Calculated properties

Ta [No. 136], boron interstitial ($\mathrm{B_{i}}$), most stable site, B next to 7 Ta by r2SCAN => lowest of the three local vibrational mode energies of B (host atoms fixed) 52 meV, B vibrational energy ħω (middle of three modes, frozen host lattice) 57 meV, highest vibrational mode energy ħω of B (host atoms fixed) 103 meV